hexagonal tantalum nitride (TaN) [P$\bar{6}$m2, no. 187], cleavage through a sheet of S on N sites in the (10-10) plane, WC-type lattice, S density 2.95 nm⁻² or 1 in 4 primitive plane cells, charge-neutral cell, cut between atomic layers 1.70 Å apart, exposing N on one side and Ta on the other by r2SCAN (remark: not checked against measurements; r2SCAN probably overstates the clean faces' magnetism) -> change in the rigid work of separation per S atom (from the pure crystal's) -2.79 eV, peak traction (in rigid separation) 57.6 GPa, relative change in the peak traction (from the pure crystal's) -8.4 %